Task: estimate the DFT (PBEsol) result for W2N in P-31m (in the Nb2N lattice).
Answer: mean nearest-neighbour distance 2.116 Å and average distance from the W site to its 3 nearest neighbors 2.143 Å

Task: estimate the PBE+D3(BJ) result for Cu2SbI in P3m1 (in the Cu2SbBr lattice).
Answer: mean nearest-neighbour distance 2.503 Å and mean radius of the first coordination shell around the iodine site 2.715 Å

Q: What does DFT (PBE) give for SrCl2 in P42/mnm (on the lattice of CaCl2)?
A: The mean nearest-neighbour distance is 2.747 Å and the average distance from the Sr site to its 6 nearest neighbors is 2.767 Å.

Q: What does DFT (PBEsol) give for an isolated sheet of ReMoNb2SeS7 (biaxial in-plane strain ε = +3%)?
A: The mean nearest-neighbour distance is 2.429 Å, the z_max − z_min of the atomic positions is 3.254 Å, the shortest Re nearest-neighbour distance is 2.368 Å and the first-shell Re bond distance (max.) is 2.496 Å.

Task: estimate the r2SCAN meta-GGA result for an isolated sheet of CdSnTe2.
Answer: mean nearest-neighbour distance 2.832 Å, z_max − z_min of the atomic positions 3.739 Å, lattice constant a 4.326 Å, cell parameter along the b axis 11.35 Å and average distance from the Te site to its 3 nearest neighbors 2.872 Å

Q: What does DFT-LDA give for Ti3HfO8 in C222 (uniaxial ε_[010] = +2.4%, ε⊥ = 0)?
A: The mean nearest-neighbour distance is 1.931 Å, the shortest Ti nearest-neighbour distance is 1.905 Å and the first-shell Ti bond distance (max.) is 2.060 Å.

Q: What does DFT (PBE) give for InCu2AlO4 in P-3m1 (in the ScCu2InO4 lattice)?
A: The mean nearest-neighbour distance is 1.950 Å and the average distance from the Al site to its 6 nearest neighbors is 2.100 Å.

Q: What does DFT (PBEsol) give for Ti4CN3 in C2/m (uniaxial ε_[100] = +1.6%, ε⊥ = 0)?
A: The mean nearest-neighbour distance is 2.114 Å, the shortest Ti nearest-neighbour distance is 2.106 Å and the first-shell Ti bond distance (max.) is 2.145 Å.

Task: estimate the PBE+D3(BJ) result for orthorhombic WTe2 (shear strain of +1.5% between the [010] and [100] directions).
Answer: mean nearest-neighbour distance 2.743 Å, shortest Te nearest-neighbour distance 2.711 Å and first-shell Te bond distance (max.) 2.818 Å

Q: What does DFT (PBE) give for InYN2 in P3m1 (in the ScInN2 lattice)?
A: The mean nearest-neighbour distance is 2.132 Å and the average distance from the Y site to its 4 nearest neighbors is 2.172 Å.

Task: estimate the DFT (PBE) result for a sheet of InSb3Te6 (on the lattice of BiSb3Te6).
Answer: mean nearest-neighbour distance 3.017 Å, z_max − z_min of the atomic positions 7.292 Å and average distance from the In site to its 6 nearest neighbors 3.060 Å

Q: What does DFT (PBEsol) give for Cd4SSeTe2 in P3m1 (+2% uniaxial strain along [0001], other dimensions held)?
A: The mean nearest-neighbour distance is 2.677 Å, the shortest Cd nearest-neighbour distance is 2.542 Å and the first-shell Cd bond distance (max.) is 2.845 Å.